{"compound": "Mg4Zn2GeO8", "space_group": "No. 139", "method": "HSE06", "remark": "doubtful: it includes the strain energy of another functional's geometry", "enthalpy of mixing ΔH_mix from the Fm-3m end members Mg6GeO8 and Zn6GeO8 [meV per atom]": -2.673}